[PBE+U] LiNi2Cu3F12 (Cmmm, no. 65): largest spin moment on one atom = 1.820 μB
[PBE+D3(BJ)] KLiH2O2 (C2, no. 5): mean electron effective mass = 0.55 m_e
[rVV10] ordered Si0.5Ge0.5 (Cm, no. 8), +2.4% strain applied along the [010] axis: hole mass (harmonic mean over directions) = 0.129 m_e
[r2SCAN+rVV10] GeSb2Se2Te2 (R-3m, no. 166), (0001) biaxial strain, ε = +1.5%: density of states within about 0.2 eV of the Fermi level = 0.113 states/eV per atom